Relaxed structures from a DFT study of a Si vacancy near the interface of Si3N4 on Si(001)

They can include metastable forms and reference structures, such as a clean host or a free molecule. Learned potentials proposed many of the starting structures, and made any amorphous part.

A periodic cell (H18N72Si162, charge -2), relaxed in r2SCAN:
252
Lattice="11.5491 0 0 0 11.5491 0 0.5542 0.4135 28.1478" pbc="T T T"
N 6.861 3.547 0.018
Si 6.564 8.963 0.037
N 11.399 5.043 0.073
N 6.56 10.651 0.114
H 0.124 5.997 0.277
N 4.039 3.949 0.451
N 4.16 0.237 0.564
Si 9.715 0.471 0.789
Si 9.923 4.577 0.972
Si 9.719 8.479 0.962
Si 2.481 3.478 1.136
Si 5.641 3.818 1.206
Si 2.551 11.536 1.233
Si 2.82 7.747 1.323
Si 5.651 11.432 1.406
Si 5.215 7.853 1.544
Si 9.969 2.387 2.21
Si 2.132 5.685 2.338
Si 9.774 6.408 2.369
Si 5.888 5.828 2.506
Si 9.635 10.22 2.472
Si 5.995 1.939 2.572
Si 2.171 9.659 2.575
Si 2.271 1.828 2.698
Si 5.723 9.699 2.926
Si 8.039 2.19 3.722
Si 0.193 6.08 3.693
Si 0.205 2.178 3.782
Si 7.878 6.075 3.77
Si 0.104 9.909 3.762
Si 3.97 5.796 3.888
Si 7.832 9.874 3.95
Si 4.148 1.956 4.053
Si 3.848 9.758 4.221
Si 0.189 4.139 5.109
Si 7.938 4.108 5.12
Si 0.177 7.949 5.134
Si 0.172 0.254 5.187
Si 7.901 0.298 5.223
Si 7.864 7.913 5.242
Si 4.053 3.954 5.304
Si 3.956 7.725 5.324
Si 4.011 0.149 5.494
Si 9.838 4.1 6.523
Si 9.82 0.218 6.594
Si 2.068 4.062 6.568
Si 6.028 4.062 6.565
Si 2.023 7.873 6.617
Si 5.942 7.866 6.602
Si 9.827 7.886 6.551
Si 2.017 0.233 6.687
Si 6.021 0.218 6.684
Si 9.823 2.189 7.916
Si 9.836 9.804 7.932
Si 2.047 2.183 7.989
Si 5.986 2.177 7.984
Si 2.057 5.962 7.971
Si 5.979 5.964 7.968
Si 9.823 5.988 7.955
Si 2.073 9.798 7.975
Si 5.986 9.787 7.973
Si 4.017 2.189 9.299
Si 7.925 2.185 9.317
Si 4.016 5.99 9.292
Si 7.893 5.973 9.335
Si 4.026 9.817 9.3
Si 7.923 9.767 9.309
Si 11.694 2.194 9.355
Si 11.722 5.968 9.367
Si 11.729 9.806 9.364
Si 4.036 0.218 10.598
Si 7.936 0.198 10.57
Si 0.211 0.238 10.656
Si 4.003 4.106 10.686
Si 7.87 4.084 10.744
Si 4.026 7.892 10.694
Si 7.889 7.872 10.733
Si 11.732 4.088 10.771
Si 11.743 7.879 10.757
Si 6.008 0.282 11.872
Si 2.149 0.357 12.005
Si 9.819 11.718 11.97
Si 5.899 4.039 12.073
Si 2.133 4.091 12.126
Si 9.798 4.068 12.11
Si 9.807 7.807 12.114
Si 2.14 7.926 12.133
Si 5.933 7.892 12.092
Si 5.642 2.063 13.332
Si 9.787 2.071 13.327
Si 9.806 9.791 13.345
Si 2.123 9.978 13.339
Si 5.964 9.956 13.268
Si 2.417 2.203 13.498
Si 5.882 5.951 13.493
Si 9.81 5.926 13.601
Si 2.164 6.003 13.563
Si 7.715 2.008 14.464
Si 11.83 2.058 14.536
Si 4.069 10.354 14.621
Si 7.862 9.77 14.66
Si 11.731 9.819 14.691
Si 7.788 5.84 14.895
Si 11.794 5.932 14.977
Si 4.055 6.031 15.025
Si 4.126 8.397 15.893
Si 7.827 11.74 15.921
Si 7.814 3.712 16.045
Si 11.671 11.766 15.985
Si 11.747 3.78 16.093
Si 7.759 7.872 16.108
Si 11.849 7.998 16.214
Si 4.032 0.655 16.263
Si 3.909 3.119 16.558
H 9.601 9.795 17.139
Si 9.698 0.696 17.25
Si 9.782 3.168 17.233
Si 9.735 8.302 17.267
Si 5.894 8.53 17.435
Si 2.37 8.69 17.369
Si 6.026 11.67 17.437
Si 1.983 11.783 17.43
Si 6.151 3.121 17.646
Si 1.785 3.188 17.774
N 6.08 10.095 18.217
N 2.1 10.232 18.27
N 6.382 1.486 18.512
N 1.483 1.559 18.541
N 2.769 7.43 18.522
H 6.32 6.566 18.639
N 5.651 7.332 18.683
N 9.789 3.988 18.858
N 6.64 4.294 18.93
H 11.582 7.167 18.876
H 6.848 10.05 18.899
N 1.334 4.468 18.95
N 4.014 5.083 19.426
Si 4.176 6.812 19.363
N 11.108 9.894 19.442
Si 9.894 11.158 19.386
Si 1.356 7.323 19.509
Si 9.807 8.706 19.578
Si 8.217 4.053 19.66
Si 11.315 4.22 19.745
Si 1.224 10.135 19.786
Si 0.688 1.319 20.095
N 8.712 10.055 20.084
Si 6.444 1.666 20.236
Si 5.363 4.273 20.158
Si 2.47 4.876 20.238
N 10.583 0.812 20.343
H 9.966 1.596 20.527
N 1.614 8.715 20.541
N 7.825 2.626 20.648
N 5.106 2.678 20.692
N 0.445 2.892 20.668
N 1.748 6.32 20.79
N 1.548 11.505 20.843
H 3.996 10.228 20.873
N 9.3 7.763 20.976
H 6.122 8.66 21.036
N 8.384 5.058 21.074
N 4.158 7.165 21.159
N 10.948 5.069 21.256
N 6.003 0.552 21.529
Si 2.577 7.71 21.505
N 5.778 5.077 21.646
H 6.507 5.775 21.562
Si 8.345 9.213 21.572
Si 9.593 6.152 21.659
N 6.618 9.206 21.741
N 3.081 4.365 21.801
N 3.985 10.391 21.882
Si 11.236 3.501 22.045
Si 8.283 3.614 22
Si 4.879 1.784 22.147
Si 4.286 5.694 22.181
Si 2.641 11.463 22.221
Si 5.699 10.563 22.289
N 3.164 1.564 22.364
N 9.77 2.814 22.406
H 11.595 8.732 22.423
Si 2.498 3.101 22.823
H 11.025 11.575 22.789
N 11.311 7.98 23.04
N 2.416 8.075 23.098
N 0.813 3.046 23.215
N 8.965 9.549 23.212
N 9.287 6.424 23.404
N 7.968 3.823 23.72
N 5.435 2.032 23.81
Si 9.817 8.094 23.807
N 2.103 10.835 23.811
N 10.895 11.531 23.801
N 8.219 0.952 23.854
Si 9.088 2.431 23.911
N 4.221 5.943 23.894
Si 1.106 7.432 23.915
N 6.051 10.818 24.003
N 1.357 5.789 24.078
H 4.442 7.924 24.23
Si 9.229 11.087 24.16
Si 2.67 9.242 24.302
Si 6.583 0.881 24.431
N 3.079 3.527 24.363
H 0.594 5.274 24.506
Si 8.39 5.341 24.47
Si 2.827 5.203 24.724
N 4.302 8.819 24.69
Si 11.973 2.744 24.834
Si 0.802 11.541 24.764
N 7.041 6.313 24.879
Si 5.494 5.644 25
N 10.265 2.514 25.08
Si 4.465 2.799 25.056
N 1.406 8.429 25.316
Si 5.555 9.77 25.284
N 1.29 1.489 25.527
N 10.097 8.402 25.538
N 5.238 4.144 25.778
N 8.812 10.842 25.842
N 11.943 4.087 25.895
N 9.118 4.905 26.005
N 11.893 10.716 26.137
N 6.577 1.012 26.178
Si 10.302 3.735 26.246
Si 11.665 9.038 26.249
N 3.925 1.736 26.305
N 6.982 8.847 26.276
Si 8.821 9.231 26.341
Si 6.764 7.084 26.435
N 2.813 5.343 26.468
N 4.747 10.582 26.519
N 5.188 6.526 26.555
Si 2.306 1.724 26.93
Si 8.005 0.397 27.018
Si 5.038 0.639 26.992
H 4.035 10.045 26.995
Si 1.416 4.584 27.146
Si 4.44 5.069 27.055
H 10.254 3.277 27.632
Si 8.587 5.1 27.674
N 7.786 6.595 27.681
Si 12 11.082 27.815
N 9.039 1.337 27.884
N 2.059 3.192 27.927
H 2.996 8.346 28.039
N 11.606 9.251 28.018
N 2.041 11.892 27.987
H 7.752 2.992 28.112
H 8.376 7.327 28.068
N 8.845 9.011 28.052

A periodic cell (H18N72Si162), relaxed in r2SCAN:
252
Lattice="11.5491 0 0 0 11.5491 0 0.5542 0.4135 28.1478" pbc="T T T"
N 6.859 3.549 0.016
N 11.398 5.051 0.085
Si 6.564 8.967 0.052
N 6.558 10.655 0.126
H 0.107 6.013 0.269
N 4.034 3.952 0.454
N 4.156 0.242 0.578
Si 9.715 0.471 0.793
Si 9.923 4.581 0.981
Si 9.719 8.477 0.968
Si 2.479 3.479 1.14
Si 5.638 3.816 1.202
Si 2.547 11.536 1.242
Si 2.817 7.746 1.32
Si 5.647 11.434 1.415
Si 5.21 7.853 1.547
Si 9.971 2.388 2.207
Si 2.129 5.683 2.331
Si 9.772 6.411 2.374
Si 5.885 5.824 2.497
Si 9.634 10.219 2.476
Si 5.994 1.94 2.567
Si 2.167 9.653 2.577
Si 2.27 1.827 2.7
Si 5.72 9.696 2.931
Si 8.039 2.185 3.708
Si 0.192 6.077 3.687
Si 0.205 2.174 3.775
Si 7.872 6.067 3.757
Si 0.101 9.901 3.763
Si 3.969 5.789 3.877
Si 7.832 9.865 3.949
Si 4.151 1.952 4.047
Si 3.844 9.751 4.22
Si 0.192 4.134 5.096
Si 7.936 4.101 5.101
Si 0.175 7.937 5.132
Si 0.172 0.252 5.175
Si 7.899 0.297 5.206
Si 7.858 7.896 5.229
Si 4.054 3.948 5.292
Si 3.956 7.712 5.311
Si 4.011 0.145 5.484
Si 6.031 4.054 6.546
Si 9.837 4.09 6.495
Si 9.817 7.858 6.536
Si 9.816 0.219 6.572
Si 2.071 4.052 6.55
Si 2.028 7.857 6.604
Si 5.94 7.851 6.588
Si 2.016 0.226 6.671
Si 6.023 0.212 6.667
Si 9.824 2.193 7.894
Si 9.826 5.955 7.944
Si 2.072 9.787 7.947
Si 5.985 9.777 7.946
Si 9.817 9.793 7.881
Si 2.048 2.176 7.97
Si 5.991 2.172 7.965
Si 2.067 5.944 7.956
Si 5.985 5.947 7.953
Si 4.021 2.179 9.274
Si 7.927 2.195 9.298
Si 11.695 2.191 9.329
Si 0.183 5.938 9.345
Si 4.027 5.97 9.276
Si 7.897 5.959 9.322
Si 4.029 9.795 9.267
Si 7.922 9.762 9.277
Si 11.7 9.762 9.292
Si 7.936 0.204 10.53
Si 4.028 0.202 10.556
Si 11.698 0.191 10.553
Si 4.017 4.082 10.675
Si 7.872 4.078 10.749
Si 4.033 7.876 10.662
Si 7.912 7.87 10.694
Si 11.734 7.859 10.704
Si 11.759 4.069 10.772
Si 6.007 0.23 11.828
Si 2.072 0.216 11.865
Si 9.812 11.686 11.932
Si 5.964 7.871 12.026
Si 2.173 4.113 12.138
Si 5.889 4.105 12.095
Si 9.817 4.083 12.094
Si 9.821 7.79 12.088
Si 2.123 7.874 12.061
Si 5.981 9.908 13.214
Si 2.171 2.058 13.312
Si 5.863 2.059 13.291
Si 9.823 2.058 13.258
Si 9.853 9.775 13.322
Si 2.138 9.903 13.272
Si 5.84 6.025 13.512
Si 9.82 5.922 13.601
Si 2.205 6.038 13.568
Si 7.847 2.021 14.502
Si 4.088 10.474 14.487
Si 11.758 2.048 14.575
Si 7.888 9.687 14.601
Si 4.028 1.441 14.682
Si 11.784 9.814 14.676
Si 7.776 5.824 14.87
Si 11.816 5.968 14.965
Si 4.048 6.221 15.073
Si 4.13 8.563 15.848
Si 8.039 11.67 15.819
Si 11.825 11.754 15.993
Si 7.771 3.705 16.082
Si 11.709 3.824 16.082
Si 7.821 7.834 16.099
Si 0.337 8.032 16.228
Si 3.793 2.185 16.969
H 9.61 9.814 17.127
Si 9.839 0.695 17.294
Si 9.763 3.174 17.264
Si 9.772 8.326 17.285
Si 5.928 8.467 17.357
Si 2.414 8.769 17.379
Si 2.104 0.386 17.567
Si 6.671 11.539 17.639
Si 6.166 2.929 17.7
Si 1.664 3.162 17.798
N 6.199 10.029 18.195
N 2.177 10.326 18.296
N 2.796 7.463 18.491
N 6.6 1.353 18.628
N 1.302 1.58 18.614
N 5.636 7.327 18.636
H 6.392 6.659 18.754
N 9.765 3.972 18.881
N 6.608 4.172 18.924
H 11.609 7.205 18.859
N 1.302 4.465 18.955
H 6.21 9.905 19.207
Si 4.175 6.789 19.335
N 3.995 5.053 19.398
Si 1.384 7.357 19.488
N 11.137 9.92 19.45
Si 9.917 11.172 19.47
Si 9.818 8.731 19.599
Si 8.195 4.026 19.696
Si 11.29 4.23 19.78
Si 1.256 10.176 19.804
Si 5.32 4.213 20.148
N 8.734 10.078 20.116
Si 0.621 1.337 20.2
Si 2.455 4.876 20.235
Si 6.494 1.629 20.354
N 10.536 0.811 20.475
N 1.664 8.741 20.519
H 9.908 1.568 20.733
N 5.093 2.603 20.668
N 7.828 2.631 20.727
N 0.415 2.924 20.72
N 1.763 6.34 20.762
H 3.983 10.234 20.905
N 1.536 11.53 20.882
N 9.28 7.774 20.969
N 8.36 5.075 21.076
N 4.181 7.148 21.141
N 10.933 5.108 21.267
H 6.036 8.474 21.306
H 6.515 5.688 21.541
Si 2.6 7.719 21.5
N 6.015 0.528 21.595
N 5.755 5.022 21.622
Si 8.332 9.216 21.584
Si 9.575 6.176 21.669
N 6.597 9.218 21.722
N 3.07 4.356 21.79
N 3.975 10.398 21.912
Si 11.226 3.555 22.095
Si 8.27 3.656 22.054
Si 4.859 1.765 22.178
Si 4.285 5.674 22.181
Si 5.684 10.545 22.344
Si 2.629 11.467 22.265
N 3.15 1.567 22.389
N 9.761 2.872 22.452
H 11.591 8.781 22.472
Si 2.487 3.107 22.843
H 11.017 11.581 22.805
N 11.302 7.985 23.03
N 2.416 8.077 23.091
N 0.806 3.061 23.242
N 8.959 9.558 23.214
N 9.275 6.438 23.408
N 5.429 2.033 23.822
N 7.943 3.845 23.759
Si 9.814 8.106 23.818
N 2.094 10.833 23.834
N 10.889 11.539 23.817
N 8.212 0.965 23.864
Si 9.072 2.448 23.948
N 4.228 5.943 23.888
Si 1.101 7.431 23.906
N 6.044 10.814 24.04
N 1.357 5.788 24.069
Si 9.224 11.098 24.175
H 4.435 7.912 24.262
Si 2.665 9.236 24.315
N 3.084 3.538 24.368
Si 6.578 0.882 24.453
H 0.604 5.281 24.53
Si 8.387 5.365 24.498
Si 2.828 5.211 24.73
N 4.298 8.82 24.698
Si 0.793 11.544 24.784
Si 11.961 2.747 24.859
N 7.037 6.335 24.892
Si 5.495 5.652 25.01
N 10.254 2.521 25.11
Si 4.463 2.806 25.072
N 1.396 8.424 25.31
Si 5.546 9.765 25.322
N 1.284 1.493 25.54
N 10.091 8.41 25.544
N 5.237 4.153 25.786
N 11.939 4.099 25.905
N 8.803 10.849 25.85
N 9.124 4.931 26.022
N 6.57 1.02 26.195
N 11.889 10.711 26.151
N 3.92 1.742 26.316
Si 10.3 3.754 26.267
N 6.973 8.855 26.294
Si 11.663 9.034 26.258
Si 8.816 9.238 26.352
N 2.808 5.351 26.471
Si 6.754 7.094 26.454
N 4.731 10.586 26.541
N 5.178 6.535 26.559
Si 2.301 1.729 26.944
Si 8.001 0.402 27.032
Si 5.03 0.645 27.007
H 4.018 10.055 27.025
Si 4.434 5.077 27.062
Si 1.414 4.593 27.156
H 10.249 3.29 27.65
Si 8.581 5.111 27.691
N 7.773 6.602 27.701
Si 12 11.077 27.828
N 9.039 1.342 27.893
N 2.054 3.199 27.934
H 2.993 8.349 28.037
N 11.609 9.243 28.026
N 2.037 11.894 27.998
H 7.755 2.996 28.11
H 8.366 7.334 28.082
N 8.845 9.014 28.061

A periodic cell (H18N72Si162, charge +2), relaxed in r2SCAN:
252
Lattice="11.5491 0 0 0 11.5491 0 0.5542 0.4135 28.1478" pbc="T T T"
N 6.867 3.537 0.021
N 11.41 5.038 0.096
Si 6.571 8.958 0.05
N 6.571 10.646 0.136
H 0.1 6.011 0.254
N 4.04 3.94 0.46
N 4.164 0.232 0.586
Si 9.727 0.457 0.792
Si 9.931 4.569 0.978
Si 9.726 8.466 0.964
Si 2.485 3.465 1.14
Si 5.643 3.803 1.203
Si 2.556 11.524 1.244
Si 2.822 7.731 1.317
Si 5.655 11.421 1.419
Si 5.216 7.842 1.545
Si 9.978 2.374 2.21
Si 2.133 5.668 2.329
Si 9.777 6.399 2.377
Si 5.889 5.812 2.493
Si 9.641 10.201 2.481
Si 6.002 1.927 2.569
Si 2.172 9.636 2.576
Si 2.276 1.814 2.706
Si 5.724 9.68 2.934
Si 8.049 2.173 3.709
Si 0.198 6.063 3.682
Si 0.21 2.159 3.777
Si 7.876 6.057 3.752
Si 0.106 9.886 3.759
Si 3.973 5.775 3.872
Si 7.835 9.852 3.949
Si 4.159 1.938 4.047
Si 3.845 9.737 4.22
Si 0.196 4.122 5.095
Si 7.941 4.092 5.097
Si 0.183 7.923 5.128
Si 0.174 0.232 5.176
Si 7.904 0.284 5.206
Si 7.865 7.883 5.228
Si 4.061 3.935 5.288
Si 3.964 7.695 5.305
Si 4.015 0.129 5.483
Si 2.077 4.04 6.541
Si 6.038 4.043 6.538
Si 9.84 4.08 6.491
Si 9.823 7.845 6.534
Si 9.818 0.204 6.577
Si 2.034 7.845 6.597
Si 5.945 7.839 6.582
Si 2.02 0.214 6.668
Si 6.028 0.2 6.663
Si 9.827 2.182 7.886
Si 2.072 5.931 7.944
Si 5.993 5.935 7.943
Si 9.834 5.948 7.943
Si 2.078 9.772 7.94
Si 5.989 9.763 7.938
Si 9.819 9.772 7.89
Si 2.051 2.165 7.961
Si 5.996 2.162 7.955
Si 4.026 2.166 9.258
Si 7.932 2.182 9.284
Si 11.698 2.18 9.316
Si 0.192 5.922 9.339
Si 7.897 5.945 9.318
Si 4.033 5.955 9.257
Si 4.034 9.791 9.257
Si 7.912 9.753 9.281
Si 11.714 9.755 9.293
Si 4.034 0.196 10.547
Si 7.946 0.197 10.521
Si 11.699 0.186 10.544
Si 4.037 7.858 10.639
Si 4.021 4.072 10.652
Si 7.888 4.063 10.735
Si 11.723 7.842 10.698
Si 7.928 7.85 10.696
Si 11.751 4.053 10.759
Si 2.075 0.227 11.847
Si 6.015 0.235 11.81
Si 9.817 11.677 11.924
Si 2.135 7.909 12.038
Si 5.949 7.896 12.017
Si 2.175 4.072 12.105
Si 5.894 4.058 12.062
Si 9.819 4.061 12.095
Si 9.825 7.779 12.1
Si 6.008 9.924 13.208
Si 2.17 2.049 13.317
Si 5.875 2.042 13.297
Si 9.826 2.04 13.259
Si 9.861 9.772 13.316
Si 2.13 9.923 13.262
Si 2.095 6.005 13.513
Si 5.96 5.974 13.471
Si 9.828 5.901 13.598
Si 4.095 10.524 14.424
Si 7.855 2.004 14.508
Si 11.757 2.039 14.574
Si 4.043 6.646 14.626
Si 7.906 9.687 14.603
Si 4.029 1.461 14.69
Si 11.784 9.818 14.675
Si 7.822 5.806 14.926
Si 11.786 5.961 15.013
Si 8.047 11.659 15.836
Si 4.158 8.692 15.894
Si 11.828 11.752 15.998
Si 7.787 3.672 16.1
Si 11.714 3.799 16.094
Si 7.854 7.839 16.101
Si 0.338 8.043 16.229
Si 3.805 2.148 16.996
H 9.622 9.818 17.12
Si 9.848 0.682 17.311
Si 9.775 3.158 17.287
Si 9.789 8.335 17.307
Si 5.978 8.454 17.378
Si 2.397 8.767 17.394
Si 2.097 0.378 17.578
Si 6.183 2.899 17.728
Si 6.702 11.512 17.674
Si 1.669 3.148 17.815
N 6.222 10.001 18.229
N 2.175 10.319 18.295
N 2.801 7.444 18.468
N 6.621 1.334 18.642
N 1.303 1.569 18.62
N 5.634 7.268 18.586
H 6.369 6.572 18.683
H 11.623 7.19 18.848
N 9.774 3.963 18.887
N 6.616 4.157 18.925
N 1.31 4.456 18.954
H 6.246 9.874 19.244
Si 4.178 6.769 19.339
N 4.001 5.034 19.388
Si 1.392 7.34 19.489
N 11.145 9.913 19.455
Si 9.925 11.165 19.495
Si 9.825 8.729 19.623
Si 8.204 4.017 19.71
Si 11.298 4.223 19.792
Si 1.262 10.169 19.82
N 8.742 10.074 20.128
Si 0.63 1.33 20.218
Si 5.325 4.197 20.157
Si 2.465 4.858 20.242
Si 6.508 1.617 20.375
N 10.545 0.811 20.484
N 1.683 8.727 20.505
N 5.102 2.587 20.669
N 7.838 2.625 20.735
N 0.431 2.92 20.727
H 9.92 1.558 20.775
N 1.779 6.328 20.758
H 4 10.245 20.905
N 1.547 11.52 20.887
N 9.283 7.765 20.971
N 8.37 5.067 21.083
N 4.195 7.14 21.131
N 10.944 5.102 21.272
H 6.032 8.434 21.37
H 6.529 5.674 21.54
Si 2.614 7.713 21.501
N 6.025 0.515 21.604
N 5.763 5.015 21.619
Si 8.332 9.204 21.6
Si 9.585 6.169 21.679
N 6.598 9.212 21.711
N 3.084 4.343 21.791
N 3.982 10.388 21.915
Si 11.238 3.549 22.107
Si 8.282 3.648 22.066
Si 4.867 1.752 22.189
Si 4.297 5.663 22.188
Si 2.641 11.457 22.278
N 3.157 1.558 22.391
Si 5.69 10.533 22.355
N 9.773 2.861 22.455
H 11.599 8.794 22.507
H 11.027 11.567 22.812
Si 2.497 3.097 22.852
N 11.309 7.973 23.028
N 2.425 8.069 23.089
N 0.817 3.05 23.249
N 8.966 9.546 23.22
N 9.285 6.428 23.413
N 5.438 2.022 23.828
N 7.954 3.836 23.765
Si 9.824 8.094 23.827
N 2.102 10.821 23.839
N 10.897 11.527 23.823
N 8.22 0.954 23.867
N 4.239 5.935 23.89
Si 1.109 7.418 23.905
Si 9.082 2.436 23.955
N 6.052 10.803 24.047
N 1.367 5.775 24.066
Si 9.232 11.089 24.182
H 4.441 7.897 24.277
Si 2.673 9.224 24.321
N 3.096 3.53 24.373
Si 6.588 0.87 24.46
H 0.615 5.27 24.53
Si 8.395 5.356 24.506
Si 2.836 5.203 24.735
N 4.306 8.811 24.701
Si 0.802 11.534 24.791
Si 11.97 2.737 24.867
N 7.046 6.329 24.897
Si 5.505 5.644 25.017
N 10.262 2.512 25.117
Si 4.473 2.797 25.079
N 1.404 8.41 25.309
Si 5.553 9.754 25.33
N 1.293 1.482 25.545
N 10.1 8.399 25.549
N 5.247 4.145 25.792
N 11.948 4.092 25.908
N 8.813 10.84 25.857
N 9.132 4.923 26.028
N 6.579 1.009 26.201
N 11.901 10.697 26.156
N 3.928 1.733 26.323
Si 10.309 3.748 26.271
N 6.981 8.847 26.302
Si 11.673 9.02 26.26
Si 8.825 9.228 26.355
N 2.816 5.342 26.476
Si 6.762 7.085 26.461
N 5.186 6.527 26.565
N 4.741 10.574 26.552
Si 2.31 1.718 26.948
Si 5.038 0.635 27.011
H 4.019 10.048 27.026
Si 8.01 11.942 27.036
Si 4.442 5.068 27.066
Si 1.423 4.584 27.159
H 10.26 3.289 27.659
Si 8.585 5.102 27.695
N 7.777 6.592 27.712
Si 12.013 11.061 27.831
N 9.049 1.332 27.901
N 2.059 3.188 27.939
H 2.995 8.333 28.035
N 11.62 9.228 28.031
N 2.044 11.884 28.005
H 7.76 2.983 28.109
H 8.375 7.323 28.088
N 8.853 9.004 28.065
